SrCeCu2Ge2 [P-3m1, trigonal] / DFT-r2SCAN / bulk modulus K: 70 GPa
Y3CoO6 [Cmc21] / r2SCANh / average volume per atom: 13.2 Å^3/atom
CaAl2As2(10-14) slab [R-3m, rhombohedral] / DFT-r2SCAN / ionization potential: 3.51 eV
Sc5Sn3 [P63/mcm], (0001) surface / DFT-r2SCAN / E_vac − EF: 2.92 eV
monoclinic PdBi2, hydrogen in an interstitial position / DFT-r2SCAN / single-atom hydrogen binding energy in the host: -0.61 eV / effective volume of one added hydrogen atom: 5.8 Å^3 / change in total magnetic moment of the cell on adding one H atom: 0.00 μB
Bi3In3S8 [R-3m, rhombohedral] / r2SCAN+rVV10 / net spin moment: 0.00 μB per atom
Tb4InSe3 [I4/mmm, tetragonal] / r2SCAN+rVV10 / shear modulus G: 45 GPa / elastic modulus: 113 GPa
WAs2Te2O10 [C2/c] / DFT-HSE06 / calculated Eg (direct): 3.65 eV
Sb2SiSe4 [R-3m, rhombohedral] / rev-vdW-DF2 / net spin moment: 0.00 μB per atom
SrCu2Al3(110) slab [Cmcm, orthorhombic] / the study of adsorption in HSE06+D4 (starting from r2SCAN's structures) / ΔE_S* (HSE06+D4): -2.26 eV
CaCo2Si3(100) slab [Cmcm, orthorhombic] / RPBE / E_ads(N) from RPBE: -1.39 eV
MgCu2-type ScAl2 / DFT-PBEsol / crystal density: 3.08 g/cm^3 / energy above the convex hull of competing phases: -20 meV atom⁻¹ / density of states at the Fermi energy: 0.63 per eV per atom; vs experiment: density = 3.017 g/cm³ (X-ray density)
ordered W0.75Mo0.25 [Fm-3m, cubic], dilute Cu dopant / DFT-r2SCAN / solution enthalpy ΔH_sol of copper: 1.39 eV / copper solution energy E_sol at saturation: 1.39 eV / ΔV_rel(Cu): -3.1 Å^3 / heat of solution at saturation minus that from the element: 0.00 eV
ordered Ba0.25Sr0.75O [Pm-3m, cubic], carbon-on-oxygen substitution / r2SCAN, against HSE06's band edges / donor CTL below the CB minimum: 2.24 eV / acceptor level above the VBM: 2.46 eV / trap depth of the deepest defect level, relative to the nearest band edge: 1.69 eV
Ta3O6N [Cm, monoclinic], osmium-on-tantalum substitution / the study of a defect in DD-RSH-CAM (in r2SCAN's lattice) / DD-RSH-CAM donor ionization energy: 2.53 eV / defect acceptor ionization energy EA − EV from DD-RSH-CAM: 2.61 eV
RuCdIn2 [P42/mnm, tetragonal] / r2SCAN+rVV10 / average volume per atom: 21.8 Å^3/atom